DFT results

reaction Mo(CH2CHCH2)Cp(CO)2* → Mo(cyclo[CCHCHCHCH])(CH2CHCH2)(CO)2* + H* on Mo(321); rev-vdW-DF2; magnitude of the imaginary frequency at the transition state in the rigid-slab approximation: 1115 cm⁻¹; net adsorbate charge at the transition state from Bader analysis: -3.36 e; zero-point energy correction to the forward activation energy: -0.18 eV